DFT results

one N2 molecule on free-standing graphene with a six-atom pore (one ring), noncovalently adsorbed | r2SCAN+rVV10 (remark: the molecule can also react with the sheet) | distance dCM along the surface normal from the sheet's mid-plane to the centre of mass 2.39 Å | lateral distance of the center of mass from the defect center 0.07 Å | molecular-axis tilt from the membrane normal 89 deg | net charge of the molecule from Bader analysis -0.01 e | closest N(molecule)···C(sheet) contact 3.37 Å | N–N separation within the guest molecule 1.099 Å